monoclinic VCrH [Cm, monoclinic], (010) surface plane, d_slab = 4.3 Å by DFT-LDA (remark: doubtful) => electronic DOS in a window of about ±0.2 eV centered on the Fermi energy 0.983 states/eV per atom
fcc lithium, (001) surface plane, d_slab = 10.8 Å by GGA-PBEsol => electronic DOS in a window of about ±0.2 eV centered on the Fermi energy 0.500 states/eV per atom
Nb2CrFe [P4/mmm] by GGA-PBEsol => electronic DOS in a window of about ±0.2 eV centered on the Fermi energy 0.689 states/eV per atom, average v_F 2.824 10⁵ m/s, degree of spin polarisation around E_F 15.38 %, largest atomic spin magnetic moment 0.548 μB
MgW [Cmmm], (100) surface, 11.8 Å film by GGA-PBEsol => electronic DOS in a window of about ±0.2 eV centered on the Fermi energy 0.793 states/eV per atom